{"formula": "ZrTe (zirconium monotelluride)", "sg": "No. 129", "xc": "r2SCAN+rVV10", "theoretical density [g/cm^3]": 7.19, "atomization energy per atom [eV per atom]": 5.26, "electronic DOS g(E_F) [per eV per atom]": 0.375}
{"formula": "TiPdSr2O6", "sg": "No. 12", "xc": "r²SCAN", "theoretical density [g/cm^3]": 5.90, "energy above the convex hull of competing phases [meV per atom]": 4, "atomization energy per atom [eV per atom]": 5.48}
{"formula": "rhombohedral cesium germanium chloride", "sg": "No. 160", "xc": "r²SCAN", "theoretical density [g/cm^3]": 3.20, "energy above the convex hull of competing phases [meV per atom]": -25, "atomization energy per atom [eV per atom]": 3.23, "observed": "CsGeCl3 (hexagonal): density = 3.15 g/cm³ (298 K)"}
{"formula": "Cd3(BO3)2", "sg": "C2/m", "xc": "r²SCAN", "theoretical density [g/cm^3]": 5.65, "energy above the convex hull of competing phases [meV per atom]": 205, "atomization energy per atom [eV per atom]": 4.68}